Computed values

[r2SCAN+D3(BJ)] orthorhombic SO2 (sulfur dioxide) (Aea2), under 6 GPa pressure: mean electron mass = 1.52 electron masses
[r2SCAN+rVV10] C20H24N4O10 (P-1), at 1.5 GPa: mean electron mass = 4.47 electron masses
[rev-vdW-DF2+U] triclinic ZnCu2SiSSe3 (P1): mean electron mass = 0.15 electron masses
[GLLB-SC] Sn4Te3SeH4I4 (R3m): mean electron mass = 0.58 electron masses
[LDA] monoclinic Bi4MgSrO8 (Cm): mean electron mass = 0.60 electron masses
[PBEsol+D3(BJ)] triclinic C4H12F4O2Se2Sn2 (P-1), under 1 GPa pressure: mean electron mass = 1.67 electron masses
[PBEsol] rhombohedral W2ZnLa2Sr2O12 (R-3) (remark: doubtful): mean electron mass = 2.05 electron masses
[PBEsol] monoclinic Fe2Sr2NaN3 (C2/c), under uniaxial strain of -4.5% in the [100] direction (remark: doubtful: the gap is so narrow that the bands may be inverted): mean electron mass = 2.82 electron masses
[MN15-L] monoclinic Se2S (P21), (001) in-plane biaxial strain of -1.2%: mean electron mass = 1.57 electron masses
[r2SCAN+SOC] UCdO4 (R-3m), +1.5% biaxial strain in the (0001) plane (remark: doubtful): mean electron mass = 4.89 electron masses
[r2SCAN] monoclinic ZnNaRbO2 (C2/c): mean electron mass = 0.34 electron masses
[LDA] alpha-oxygen, -4.5% (100) biaxial strain, out-of-plane dimension fixed (remark: doubtful: the cells may differ in a second way, such as a distortion that only some of them made, so their differences needn't come from the stated change): mean electron mass = 2.65 electron masses